Computed values

At the TM level, triclinic ordered CaSi₀.₅Ge₁.₅O₅ (P1̄, #2) (remark: doubtful: it includes the strain energy of another functional's geometry) shows a formation energy from the elements of -2.39 eV atom⁻¹.